According to r²SCAN, the (100) surface plane of AgCo3N (Pm-3m) has a surface energy γ of 1.79 J/m2.
According to r²SCAN, the (111) surface plane of SnAuY2 (Amm2) has a surface energy γ of 0.93 J/m2.
According to r²SCAN, the (001) surface of Mg2V2O7 (P-1) has a surface energy γ of 0.66 J/m2.
According to r²SCAN, the (114) surface plane of Ti6Bi7PrO24 (P1) has a surface energy γ of 0.99 J/m2.
According to r²SCAN, the (100) surface plane of Ga16Ge8TeS7 (I-4) (remark: may be polar) has a surface energy γ of 0.71 J/m2.
At the r²SCAN level, the (201) surface of SrZrF6 (Cmme) shows a surface energy γ of 0.46 J/m2.
According to r²SCAN, the (01-12) surface plane of calcium zirconium borate (R-3) has a surface energy γ of 0.76 J/m2.
According to r²SCAN, the (100) surface plane of Cu4Al3SbS8O32 (C2/m) (remark: perhaps lowered by a distortion) has a surface energy γ of 0.24 J/m2.
At the r2SCAN+rVV10 level, the (211) surface plane of InAu2Ca (Fm-3m) shows a surface energy γ of 0.99 J/m2.
According to GGA-PBEsol, the (010) surface plane of Hf2ScSb (Cmcm) has a surface energy γ of 0.97 J/m2.
At the r²SCAN level, the (11-1) surface of RaGe7N10 (Pc) shows a surface energy γ of 1.36 J/m2.
At the r2SCAN+rVV10 level, the (11-29) surface plane of selenium(VI) fluoride (R-3) shows a surface energy γ of 0.12 J/m2.